Relaxed structures from a DFT study of CH2OH adsorbed on Ir(111) precovered with 2.5 Me-amd per nm²

They can include metastable forms and reference structures, such as a clean host or a free molecule. Learned potentials proposed many of the starting structures, and made any amorphous part.

A slab (C17H39Ir150N8O), relaxed in rev-vdW-DF2 with the first 100 atoms held:
215
Lattice="13.643 0 0 -6.8215 11.8152 0 0 0 30" pbc="T T F"
Ir 1.364 0.788 6
Ir 4.093 0.788 6
Ir 6.821 0.788 6
Ir 9.55 0.788 6
Ir 12.279 0.788 6
Ir 0 3.151 6
Ir 2.729 3.151 6
Ir 5.457 3.151 6
Ir 8.186 3.151 6
Ir 10.914 3.151 6
Ir -1.364 5.514 6
Ir 1.364 5.514 6
Ir 4.093 5.514 6
Ir 6.822 5.514 6
Ir 9.55 5.514 6
Ir -2.729 7.877 6
Ir 0 7.877 6
Ir 2.729 7.877 6
Ir 5.457 7.877 6
Ir 8.186 7.877 6
Ir -4.093 10.24 6
Ir -1.364 10.24 6
Ir 1.364 10.24 6
Ir 4.093 10.24 6
Ir 6.822 10.24 6
Ir 0 0 8.228
Ir 2.729 0 8.228
Ir 5.457 0 8.228
Ir 8.186 0 8.228
Ir 10.914 0 8.228
Ir -1.364 2.363 8.228
Ir 1.364 2.363 8.228
Ir 4.093 2.363 8.228
Ir 6.822 2.363 8.228
Ir 9.55 2.363 8.228
Ir -2.729 4.726 8.228
Ir 0 4.726 8.228
Ir 2.729 4.726 8.228
Ir 5.457 4.726 8.228
Ir 8.186 4.726 8.228
Ir -4.093 7.089 8.228
Ir -1.364 7.089 8.228
Ir 1.364 7.089 8.228
Ir 4.093 7.089 8.228
Ir 6.821 7.089 8.228
Ir -5.457 9.452 8.228
Ir -2.729 9.452 8.228
Ir 0 9.452 8.228
Ir 2.729 9.452 8.228
Ir 5.457 9.452 8.228
Ir 0 1.575 10.456
Ir 2.729 1.575 10.456
Ir 5.457 1.575 10.456
Ir 8.186 1.575 10.456
Ir 10.914 1.575 10.456
Ir -1.364 3.938 10.456
Ir 1.364 3.938 10.456
Ir 4.093 3.938 10.456
Ir 6.822 3.938 10.456
Ir 9.55 3.938 10.456
Ir -2.729 6.301 10.456
Ir 0 6.301 10.456
Ir 2.729 6.301 10.456
Ir 5.457 6.301 10.456
Ir 8.186 6.301 10.456
Ir -4.093 8.665 10.456
Ir -1.364 8.665 10.456
Ir 1.364 8.665 10.456
Ir 4.093 8.665 10.456
Ir 6.821 8.665 10.456
Ir -5.457 11.027 10.456
Ir -2.729 11.027 10.456
Ir 0 11.027 10.456
Ir 2.729 11.027 10.456
Ir 5.457 11.027 10.456
Ir 1.364 0.788 12.684
Ir 4.093 0.788 12.684
Ir 6.821 0.788 12.684
Ir 9.55 0.788 12.684
Ir 12.279 0.788 12.684
Ir 0 3.151 12.684
Ir 2.729 3.151 12.684
Ir 5.457 3.151 12.684
Ir 8.186 3.151 12.684
Ir 10.914 3.151 12.684
Ir -1.364 5.514 12.684
Ir 1.364 5.514 12.684
Ir 4.093 5.514 12.684
Ir 6.822 5.514 12.684
Ir 9.55 5.514 12.684
Ir -2.729 7.877 12.684
Ir 0 7.877 12.684
Ir 2.729 7.877 12.684
Ir 5.457 7.877 12.684
Ir 8.186 7.877 12.684
Ir -4.093 10.24 12.684
Ir -1.364 10.24 12.684
Ir 1.364 10.24 12.684
Ir 4.093 10.24 12.684
Ir 6.822 10.24 12.684
Ir -1.361 2.365 14.88
Ir 1.381 2.371 14.942
Ir 4.088 2.366 14.926
Ir 6.823 2.36 14.873
Ir 9.55 2.382 14.911
Ir 0.018 4.72 14.915
Ir 2.735 4.723 14.908
Ir 5.441 4.717 14.915
Ir 8.188 4.729 14.907
Ir 10.902 4.723 14.91
Ir -1.364 7.11 14.918
Ir 1.366 7.089 14.879
Ir 4.102 7.107 14.915
Ir 6.836 7.075 14.915
Ir 9.542 7.08 14.914
Ir -5.451 9.447 14.871
Ir 2.746 9.448 14.911
Ir -2.709 9.452 14.926
Ir -0.004 9.459 14.907
Ir 5.456 9.451 14.903
Ir -4.092 11.811 14.884
Ir -1.362 11.793 14.941
Ir 1.351 11.806 14.914
Ir 4.108 11.807 14.909
Ir 6.809 11.806 14.911
Ir 1.383 8.641 17.047
Ir 6.847 8.656 17.047
Ir -5.476 10.992 17.045
Ir 2.72 11.051 17.049
Ir 2.691 1.541 17.087
Ir -0.023 1.587 17.058
Ir 5.498 1.593 17.056
Ir 8.179 1.589 17.06
Ir 10.917 1.579 17.057
Ir -1.368 3.935 17.057
Ir 6.807 3.921 17.05
Ir -2.697 6.304 17.051
Ir 0.011 6.314 17.065
Ir 2.725 6.327 17.052
Ir 5.46 6.301 17.065
Ir -4.109 8.679 17.058
Ir 4.095 3.942 17.195
Ir 9.556 3.949 17.208
Ir 1.36 3.954 17.201
Ir 8.192 6.304 17.194
Ir -1.363 8.667 17.19
Ir 4.089 8.678 17.197
Ir 0.005 11.025 17.198
Ir 5.444 11.035 17.2
Ir -2.777 11.072 17.193
N -1.244 8.816 19.243
N 0.074 10.749 19.244
C -3.084 11.574 19.196
O 3.048 1.067 19.293
N 3.914 3.924 19.27
N 1.571 3.983 19.262
N 9.439 4.112 19.264
N 8.301 6.162 19.253
N 4.175 8.857 19.255
N 5.412 10.845 19.251
H 13.026 0.955 19.429
H 3.727 1.776 19.387
H 10.698 2.451 19.426
H -0.477 3.617 19.439
H 2.717 7.37 19.443
H 7.662 8.146 19.413
H 7.668 0.853 19.496
H 5.967 3.584 19.467
H -2.82 7.468 19.466
H -3.764 10.859 19.68
H -2.132 11.652 19.74
C 2.736 4.084 19.903
C 8.803 5.103 19.901
C -0.446 9.686 19.871
C 4.883 9.798 19.892
C 12.935 0.043 20.038
C 7.731 7.249 20.046
C -1.952 7.822 20.044
C 0.861 11.701 20.022
C 10.051 3.06 20.075
C 0.347 3.994 20.061
C 5.146 4.022 20.056
C 3.502 7.837 20.056
H 1.922 11.39 20.096
H 5.419 5.075 20.26
H -1.32 6.937 20.255
H -6.5 11.541 20.294
H 0.072 5.021 20.372
H 4.2 7.034 20.363
H 6.704 7.012 20.389
H 9.295 2.381 20.512
H 10.673 3.478 20.886
H 8.357 7.498 20.92
H 7.269 0.038 21.034
H 12.388 0.301 20.961
H 0.432 3.348 20.952
H 5.077 3.472 21.011
H -2.32 8.247 20.993
H 3.024 8.264 20.954
C -0.098 9.444 21.325
C 2.731 4.378 21.389
C 8.64 5.017 21.405
C 5.113 9.668 21.384
H 0.925 9.781 21.533
H -0.154 8.376 21.562
H 8.569 3.974 21.732
H 3.626 4.936 21.683
H 1.856 4.979 21.662
H 7.732 5.534 21.733
H 5.051 8.623 21.705
H 6.107 10.043 21.653
H 9.495 5.473 21.931
H 2.7 3.45 21.985
H -0.775 9.98 22.011
H 4.372 10.244 21.965

A slab (C17H39Ir150N8O), relaxed in rev-vdW-DF2 with the first 100 atoms held:
215
Lattice="13.643 0 0 -6.8215 11.8152 0 0 0 30" pbc="T T F"
Ir 1.364 0.788 6
Ir 4.093 0.788 6
Ir 6.821 0.788 6
Ir 9.55 0.788 6
Ir 12.279 0.788 6
Ir 0 3.151 6
Ir 2.729 3.151 6
Ir 5.457 3.151 6
Ir 8.186 3.151 6
Ir 10.914 3.151 6
Ir -1.364 5.514 6
Ir 1.364 5.514 6
Ir 4.093 5.514 6
Ir 6.822 5.514 6
Ir 9.55 5.514 6
Ir -2.729 7.877 6
Ir 0 7.877 6
Ir 2.729 7.877 6
Ir 5.457 7.877 6
Ir 8.186 7.877 6
Ir -4.093 10.24 6
Ir -1.364 10.24 6
Ir 1.364 10.24 6
Ir 4.093 10.24 6
Ir 6.822 10.24 6
Ir 0 0 8.228
Ir 2.729 0 8.228
Ir 5.457 0 8.228
Ir 8.186 0 8.228
Ir 10.914 0 8.228
Ir -1.364 2.363 8.228
Ir 1.364 2.363 8.228
Ir 4.093 2.363 8.228
Ir 6.822 2.363 8.228
Ir 9.55 2.363 8.228
Ir -2.729 4.726 8.228
Ir 0 4.726 8.228
Ir 2.729 4.726 8.228
Ir 5.457 4.726 8.228
Ir 8.186 4.726 8.228
Ir -4.093 7.089 8.228
Ir -1.364 7.089 8.228
Ir 1.364 7.089 8.228
Ir 4.093 7.089 8.228
Ir 6.821 7.089 8.228
Ir -5.457 9.452 8.228
Ir -2.729 9.452 8.228
Ir 0 9.452 8.228
Ir 2.729 9.452 8.228
Ir 5.457 9.452 8.228
Ir 0 1.575 10.456
Ir 2.729 1.575 10.456
Ir 5.457 1.575 10.456
Ir 8.186 1.575 10.456
Ir 10.914 1.575 10.456
Ir -1.364 3.938 10.456
Ir 1.364 3.938 10.456
Ir 4.093 3.938 10.456
Ir 6.822 3.938 10.456
Ir 9.55 3.938 10.456
Ir -2.729 6.301 10.456
Ir 0 6.301 10.456
Ir 2.729 6.301 10.456
Ir 5.457 6.301 10.456
Ir 8.186 6.301 10.456
Ir -4.093 8.665 10.456
Ir -1.364 8.665 10.456
Ir 1.364 8.665 10.456
Ir 4.093 8.665 10.456
Ir 6.821 8.665 10.456
Ir -5.457 11.027 10.456
Ir -2.729 11.027 10.456
Ir 0 11.027 10.456
Ir 2.729 11.027 10.456
Ir 5.457 11.027 10.456
Ir 1.364 0.788 12.684
Ir 4.093 0.788 12.684
Ir 6.821 0.788 12.684
Ir 9.55 0.788 12.684
Ir 12.279 0.788 12.684
Ir 0 3.151 12.684
Ir 2.729 3.151 12.684
Ir 5.457 3.151 12.684
Ir 8.186 3.151 12.684
Ir 10.914 3.151 12.684
Ir -1.364 5.514 12.684
Ir 1.364 5.514 12.684
Ir 4.093 5.514 12.684
Ir 6.822 5.514 12.684
Ir 9.55 5.514 12.684
Ir -2.729 7.877 12.684
Ir 0 7.877 12.684
Ir 2.729 7.877 12.684
Ir 5.457 7.877 12.684
Ir 8.186 7.877 12.684
Ir -4.093 10.24 12.684
Ir -1.364 10.24 12.684
Ir 1.364 10.24 12.684
Ir 4.093 10.24 12.684
Ir 6.822 10.24 12.684
Ir 10.918 0 14.906
Ir -1.356 2.38 14.904
Ir 1.367 2.38 14.917
Ir 4.092 2.363 14.885
Ir 6.825 2.376 14.915
Ir 9.552 2.363 14.882
Ir -2.71 4.721 14.913
Ir 5.47 4.713 14.915
Ir 8.185 4.727 14.913
Ir -1.35 7.083 14.919
Ir 1.368 7.086 14.911
Ir 4.074 7.078 14.911
Ir 6.836 7.078 14.91
Ir 9.542 7.076 14.913
Ir 8.187 9.446 14.88
Ir -2.73 9.457 14.885
Ir -0.003 9.456 14.877
Ir 2.734 9.471 14.905
Ir 5.456 9.467 14.91
Ir -4.085 11.808 14.892
Ir -1.375 11.812 14.898
Ir 1.378 11.812 14.917
Ir 6.807 11.806 14.91
Ir 0.003 4.745 14.967
Ir 2.708 4.737 14.96
Ir 0.001 1.529 17.046
Ir 5.443 6.316 17.045
Ir 1.356 8.717 17.042
Ir 2.742 1.554 17.059
Ir 5.444 1.567 17.067
Ir 8.197 1.582 17.061
Ir 10.904 1.602 17.053
Ir 4.107 3.919 17.065
Ir 9.565 3.92 17.053
Ir -2.736 6.312 17.055
Ir 4.096 8.644 17.053
Ir -4.087 8.676 17.056
Ir -1.371 8.698 17.053
Ir 6.825 8.666 17.058
Ir -5.448 11.01 17.052
Ir -0.014 11.032 17.058
Ir -1.368 3.92 17.193
Ir 1.351 3.873 17.2
Ir 6.823 3.947 17.213
Ir 2.726 6.315 17.192
Ir 8.174 6.309 17.201
Ir -0.001 6.368 17.191
Ir 2.729 11.034 17.2
Ir 5.455 11.011 17.199
Ir -2.738 11.023 17.267
N 1.135 3.681 19.244
N -1.206 3.784 19.241
N 2.546 6.503 19.236
N 0.207 6.603 19.234
N 5.275 11.063 19.248
N 6.963 4.112 19.267
N 8.066 6.179 19.255
N 2.933 11.033 19.252
H 4.296 1.136 19.402
H -4.299 7.822 19.431
H 7.318 10.659 19.435
C -2.755 11.025 19.374
H 6.452 2.1 19.463
H 3.205 3.848 19.455
H 10.408 4.243 19.461
H 4.559 6.013 19.49
H -1.857 6.391 19.465
H 0.904 10.58 19.463
H -3.537 10.346 19.748
H -1.763 10.65 19.69
C -0.043 3.576 19.871
C 7.432 5.194 19.901
C 1.384 6.752 19.853
C 4.104 11.162 19.888
O 3.804 0.486 19.954
C 2.346 3.494 20.044
C 11.2 3.718 20.019
C 3.78 6.588 20.014
C -1.012 6.847 20.001
C 8.598 7.29 20.041
C 6.507 11.101 20.034
C 6.46 3.007 20.082
H 4.144 7.632 20.086
H -1.231 7.93 20.084
C 1.709 11.047 20.05
H 10.858 2.674 20.158
H -0.009 0.322 20.27
H 8.208 0.264 20.284
H 2.519 2.43 20.282
H 7.81 8.021 20.305
H 5.427 3.184 20.435
H 7.108 2.814 20.954
H 2.31 4.08 20.98
H -2.339 4.208 21.002
H 3.662 6.164 21.026
H -0.963 6.404 21.011
H 9.097 6.94 20.96
H 1.82 10.477 20.988
H 6.42 10.519 20.967
C -0.056 3.182 21.334
C 1.405 7.258 21.281
C 7.213 5.325 21.395
C 4.098 11.456 21.374
H 2.323 7.822 21.477
H 0.557 7.927 21.467
H 10.053 0.256 21.642
H 0.785 2.519 21.564
H -0.981 2.655 21.591
H 11.823 0.185 21.669
H 6.339 4.751 21.717
H 7.045 6.374 21.667
H 0.022 4.062 21.995
H 8.083 4.967 21.971
H 1.353 6.436 22.016
H 4.053 10.533 21.977

A slab (C17H39Ir150N8O), relaxed in rev-vdW-DF2 with the first 100 atoms held:
215
Lattice="13.643 0 0 -6.8215 11.8152 0 0 0 30" pbc="T T F"
Ir 1.364 0.788 6
Ir 4.093 0.788 6
Ir 6.821 0.788 6
Ir 9.55 0.788 6
Ir 12.279 0.788 6
Ir 0 3.151 6
Ir 2.729 3.151 6
Ir 5.457 3.151 6
Ir 8.186 3.151 6
Ir 10.914 3.151 6
Ir -1.364 5.514 6
Ir 1.364 5.514 6
Ir 4.093 5.514 6
Ir 6.822 5.514 6
Ir 9.55 5.514 6
Ir -2.729 7.877 6
Ir 0 7.877 6
Ir 2.729 7.877 6
Ir 5.457 7.877 6
Ir 8.186 7.877 6
Ir -4.093 10.24 6
Ir -1.364 10.24 6
Ir 1.364 10.24 6
Ir 4.093 10.24 6
Ir 6.822 10.24 6
Ir 0 0 8.228
Ir 2.729 0 8.228
Ir 5.457 0 8.228
Ir 8.186 0 8.228
Ir 10.914 0 8.228
Ir -1.364 2.363 8.228
Ir 1.364 2.363 8.228
Ir 4.093 2.363 8.228
Ir 6.822 2.363 8.228
Ir 9.55 2.363 8.228
Ir -2.729 4.726 8.228
Ir 0 4.726 8.228
Ir 2.729 4.726 8.228
Ir 5.457 4.726 8.228
Ir 8.186 4.726 8.228
Ir -4.093 7.089 8.228
Ir -1.364 7.089 8.228
Ir 1.364 7.089 8.228
Ir 4.093 7.089 8.228
Ir 6.821 7.089 8.228
Ir -5.457 9.452 8.228
Ir -2.729 9.452 8.228
Ir 0 9.452 8.228
Ir 2.729 9.452 8.228
Ir 5.457 9.452 8.228
Ir 0 1.575 10.456
Ir 2.729 1.575 10.456
Ir 5.457 1.575 10.456
Ir 8.186 1.575 10.456
Ir 10.914 1.575 10.456
Ir -1.364 3.938 10.456
Ir 1.364 3.938 10.456
Ir 4.093 3.938 10.456
Ir 6.822 3.938 10.456
Ir 9.55 3.938 10.456
Ir -2.729 6.301 10.456
Ir 0 6.301 10.456
Ir 2.729 6.301 10.456
Ir 5.457 6.301 10.456
Ir 8.186 6.301 10.456
Ir -4.093 8.665 10.456
Ir -1.364 8.665 10.456
Ir 1.364 8.665 10.456
Ir 4.093 8.665 10.456
Ir 6.821 8.665 10.456
Ir -5.457 11.027 10.456
Ir -2.729 11.027 10.456
Ir 0 11.027 10.456
Ir 2.729 11.027 10.456
Ir 5.457 11.027 10.456
Ir 1.364 0.788 12.684
Ir 4.093 0.788 12.684
Ir 6.821 0.788 12.684
Ir 9.55 0.788 12.684
Ir 12.279 0.788 12.684
Ir 0 3.151 12.684
Ir 2.729 3.151 12.684
Ir 5.457 3.151 12.684
Ir 8.186 3.151 12.684
Ir 10.914 3.151 12.684
Ir -1.364 5.514 12.684
Ir 1.364 5.514 12.684
Ir 4.093 5.514 12.684
Ir 6.822 5.514 12.684
Ir 9.55 5.514 12.684
Ir -2.729 7.877 12.684
Ir 0 7.877 12.684
Ir 2.729 7.877 12.684
Ir 5.457 7.877 12.684
Ir 8.186 7.877 12.684
Ir -4.093 10.24 12.684
Ir -1.364 10.24 12.684
Ir 1.364 10.24 12.684
Ir 4.093 10.24 12.684
Ir 6.822 10.24 12.684
Ir 5.457 0.01 14.919
Ir 8.187 0.019 14.897
Ir -1.348 2.352 14.912
Ir 1.355 2.353 14.906
Ir 4.108 2.354 14.916
Ir 6.825 2.362 14.905
Ir 9.535 2.359 14.913
Ir -2.729 4.743 14.915
Ir -0.001 4.73 14.888
Ir 2.733 4.742 14.912
Ir 5.459 4.724 14.88
Ir 8.194 4.743 14.909
Ir -4.09 7.086 14.907
Ir -1.384 7.092 14.933
Ir 1.377 7.082 14.915
Ir 4.091 7.091 14.904
Ir 6.837 7.082 14.909
Ir -2.722 9.445 14.894
Ir -0.011 9.444 14.895
Ir 2.741 9.439 14.915
Ir 5.444 9.437 14.911
Ir -5.458 9.469 14.914
Ir -6.816 11.811 14.905
Ir 4.094 11.814 14.88
Ir -4.095 11.797 14.952
Ir 5.47 6.283 17.049
Ir -4.117 8.672 17.039
Ir 0.042 11.008 17.037
Ir 5.426 11.021 17.047
Ir 2.736 1.62 17.054
Ir 10.917 1.567 17.056
Ir -1.361 3.938 17.053
Ir 1.357 3.945 17.06
Ir 9.556 3.91 17.058
Ir 4.103 3.95 17.066
Ir 6.814 3.966 17.052
Ir -0.002 6.303 17.061
Ir 1.334 8.675 17.058
Ir 6.812 8.663 17.058
Ir -2.739 11.025 17.098
Ir 2.729 11.037 17.058
Ir -0.003 1.578 17.203
Ir 5.46 1.592 17.183
Ir 8.186 1.569 17.2
Ir -2.738 6.284 17.203
Ir 2.723 6.309 17.203
Ir 8.187 6.297 17.193
Ir -1.361 8.71 17.211
Ir 4.076 8.667 17.197
Ir -5.473 11.038 17.194
C -1.623 9.252 19.207
N -5.618 11.142 19.25
N 0.124 1.406 19.259
N 5.641 1.591 19.259
N 7.982 1.639 19.257
N -2.943 6.216 19.265
N 8.355 6.28 19.254
N 2.834 6.474 19.258
N 3.982 8.518 19.252
O -2.19 10.612 19.305
H -1.442 11.262 19.285
H -0.559 3.369 19.414
H 1.586 4.806 19.409
H -0.894 5.83 19.397
H 6.282 6.026 19.387
H -4.544 9.355 19.365
H 4.709 10.474 19.392
H 10.004 1.175 19.479
H 3.578 1.316 19.48
H -2.376 8.611 19.684
H -0.675 9.235 19.767
C 0.608 0.335 19.899
C 6.817 1.79 19.886
C 9.524 6.276 19.905
C 3.458 7.47 19.898
C 9.212 1.687 20.046
C 4.41 1.787 20.027
C 7.128 6.269 20.048
C -5.097 10.027 20.038
C -0.419 2.496 20.066
H 4.164 2.862 20.125
C 2.208 5.43 20.067
C -1.741 6.004 20.075
C 4.522 9.615 20.053
H 9.55 2.73 20.205
H 12.233 2.242 20.488
H 2.958 4.763 20.532
H 6.92 7.259 20.498
H 5.487 9.344 20.523
H 7.729 9.429 20.485
H -1.843 5.123 20.733
H -1.488 6.882 20.696
H 7.159 5.508 20.847
H 3.815 9.94 20.837
H -4.404 10.363 20.826
H 0.261 2.783 20.887
H 1.56 5.853 20.855
H 9.1 1.176 21.016
H 4.468 1.324 21.027
C 6.8 2.224 21.337
C 0.475 0.272 21.406
C 9.513 6.329 21.418
C 3.567 7.407 21.407
H 5.977 2.93 21.508
H 7.734 2.726 21.609
H 13.18 0.734 21.736
H 3.653 6.37 21.751
H -3.205 6.763 21.81
H 8.675 6.932 21.784
H 4.444 7.954 21.766
H -6.332 11.056 21.769
H 1.303 0.811 21.898
H 9.409 5.318 21.85
H 2.677 7.845 21.89
H 6.657 1.373 22.024

A slab (C17H39Ir150N8O), relaxed in rev-vdW-DF2 with the first 100 atoms held:
215
Lattice="13.643 0 0 -6.8215 11.8152 0 0 0 30" pbc="T T F"
Ir 1.364 0.788 6
Ir 4.093 0.788 6
Ir 6.821 0.788 6
Ir 9.55 0.788 6
Ir 12.279 0.788 6
Ir 0 3.151 6
Ir 2.729 3.151 6
Ir 5.457 3.151 6
Ir 8.186 3.151 6
Ir 10.914 3.151 6
Ir -1.364 5.514 6
Ir 1.364 5.514 6
Ir 4.093 5.514 6
Ir 6.822 5.514 6
Ir 9.55 5.514 6
Ir -2.729 7.877 6
Ir 0 7.877 6
Ir 2.729 7.877 6
Ir 5.457 7.877 6
Ir 8.186 7.877 6
Ir -4.093 10.24 6
Ir -1.364 10.24 6
Ir 1.364 10.24 6
Ir 4.093 10.24 6
Ir 6.822 10.24 6
Ir 0 0 8.228
Ir 2.729 0 8.228
Ir 5.457 0 8.228
Ir 8.186 0 8.228
Ir 10.914 0 8.228
Ir -1.364 2.363 8.228
Ir 1.364 2.363 8.228
Ir 4.093 2.363 8.228
Ir 6.822 2.363 8.228
Ir 9.55 2.363 8.228
Ir -2.729 4.726 8.228
Ir 0 4.726 8.228
Ir 2.729 4.726 8.228
Ir 5.457 4.726 8.228
Ir 8.186 4.726 8.228
Ir -4.093 7.089 8.228
Ir -1.364 7.089 8.228
Ir 1.364 7.089 8.228
Ir 4.093 7.089 8.228
Ir 6.821 7.089 8.228
Ir -5.457 9.452 8.228
Ir -2.729 9.452 8.228
Ir 0 9.452 8.228
Ir 2.729 9.452 8.228
Ir 5.457 9.452 8.228
Ir 0 1.575 10.456
Ir 2.729 1.575 10.456
Ir 5.457 1.575 10.456
Ir 8.186 1.575 10.456
Ir 10.914 1.575 10.456
Ir -1.364 3.938 10.456
Ir 1.364 3.938 10.456
Ir 4.093 3.938 10.456
Ir 6.822 3.938 10.456
Ir 9.55 3.938 10.456
Ir -2.729 6.301 10.456
Ir 0 6.301 10.456
Ir 2.729 6.301 10.456
Ir 5.457 6.301 10.456
Ir 8.186 6.301 10.456
Ir -4.093 8.665 10.456
Ir -1.364 8.665 10.456
Ir 1.364 8.665 10.456
Ir 4.093 8.665 10.456
Ir 6.821 8.665 10.456
Ir -5.457 11.027 10.456
Ir -2.729 11.027 10.456
Ir 0 11.027 10.456
Ir 2.729 11.027 10.456
Ir 5.457 11.027 10.456
Ir 1.364 0.788 12.684
Ir 4.093 0.788 12.684
Ir 6.821 0.788 12.684
Ir 9.55 0.788 12.684
Ir 12.279 0.788 12.684
Ir 0 3.151 12.684
Ir 2.729 3.151 12.684
Ir 5.457 3.151 12.684
Ir 8.186 3.151 12.684
Ir 10.914 3.151 12.684
Ir -1.364 5.514 12.684
Ir 1.364 5.514 12.684
Ir 4.093 5.514 12.684
Ir 6.822 5.514 12.684
Ir 9.55 5.514 12.684
Ir -2.729 7.877 12.684
Ir 0 7.877 12.684
Ir 2.729 7.877 12.684
Ir 5.457 7.877 12.684
Ir 8.186 7.877 12.684
Ir -4.093 10.24 12.684
Ir -1.364 10.24 12.684
Ir 1.364 10.24 12.684
Ir 4.093 10.24 12.684
Ir 6.822 10.24 12.684
Ir 0.004 0.025 14.918
Ir 2.74 -0.001 14.897
Ir -1.356 2.361 14.913
Ir 4.092 2.364 14.885
Ir 6.822 2.378 14.914
Ir 9.549 2.361 14.876
Ir -2.715 4.718 14.917
Ir 2.715 4.718 14.908
Ir 5.476 4.719 14.912
Ir 8.188 4.729 14.908
Ir -1.351 7.076 14.914
Ir 1.351 7.076 14.904
Ir 4.095 7.107 14.902
Ir 6.843 7.082 14.912
Ir 9.543 7.077 14.915
Ir 2.731 9.45 14.912
Ir 5.443 9.442 14.909
Ir -5.455 9.456 14.878
Ir -2.727 9.457 14.887
Ir 0 9.451 14.883
Ir -1.373 11.81 14.901
Ir 1.37 11.804 14.913
Ir 4.08 11.802 14.908
Ir 1.347 2.377 14.964
Ir -0.014 4.715 14.966
Ir 10.868 1.555 17.049
Ir 9.555 3.906 17.048
Ir 2.766 6.329 17.041
Ir 5.44 6.309 17.045
Ir 2.755 1.564 17.061
Ir 5.444 1.566 17.07
Ir 8.182 1.578 17.056
Ir 4.111 3.933 17.059
Ir -2.733 6.311 17.057
Ir -4.092 8.678 17.056
Ir -1.373 8.681 17.056
Ir 1.333 8.664 17.053
Ir 6.835 8.685 17.057
Ir -5.447 11.007 17.055
Ir -0.013 11.017 17.06
Ir 5.484 11.035 17.054
Ir -0.003 1.569 17.193
Ir -1.407 3.903 17.19
Ir 1.418 3.985 17.2
Ir 6.823 3.954 17.215
Ir 0.009 6.319 17.192
Ir 8.183 6.311 17.196
Ir 4.104 8.682 17.193
Ir 2.724 11.02 17.194
Ir -2.729 11.021 17.264
N -0.231 1.642 19.238
N -1.484 3.62 19.233
N 1.5 4.293 19.241
N 0.236 6.263 19.237
N 4.024 8.838 19.247
N 2.831 10.85 19.249
N 6.982 4.122 19.271
N 8.096 6.184 19.252
H 8.196 0.515 19.434
H 5.866 2.373 19.431
H -2.357 5.503 19.447
H 4.752 6.887 19.44
H 8.743 8.168 19.392
C -2.704 10.975 19.375
H 1.212 0.146 19.487
H 4.27 1.086 19.456
H 2.325 2.391 19.506
H -1.183 7.778 19.485
H -3.443 10.248 19.748
H -1.688 10.644 19.66
C -1.004 2.539 19.86
C 7.593 5.13 19.906
C 1.036 5.386 19.856
C 3.519 9.898 19.888
C 9.002 0.077 20.041
O 3.801 0.406 19.988
C 0.333 0.54 20.018
C 2.305 3.358 20.021
C -2.3 4.554 20.001
C 8.655 7.283 20.039
C -0.302 7.379 20.012
C 4.707 7.813 20.034
C 6.43 3.046 20.091
H 3.353 3.705 20.113
H 10.305 4.183 20.111
H 0.425 8.21 20.097
H 6.429 11.525 20.12
H 9.701 0.895 20.298
H 5.749 8.106 20.267
H -3.974 7.048 20.415
H 7.22 2.441 20.572
H 5.744 3.425 20.868
H 8.009 7.554 20.891
H 0.675 0.867 21.012
H 1.887 3.193 21.029
H -1.874 4.761 20.998
H -0.622 7.062 21.02
H 4.171 7.59 20.972
H 1.725 11.488 20.96
C 12.264 2.311 21.31
C 1.464 5.665 21.282
C 7.716 5.073 21.415
C 3.765 10.036 21.377
H 11.248 2.673 21.507
H 2.466 5.264 21.47
H 1.494 6.744 21.471
H 12.295 1.246 21.561
H 4.755 9.645 21.639
H 3.726 11.085 21.686
H 7.829 4.04 21.762
H 8.581 5.643 21.768
H 6.816 5.487 21.902
H -0.697 2.837 22
H 0.779 5.214 22.02
H 3.018 9.483 21.97
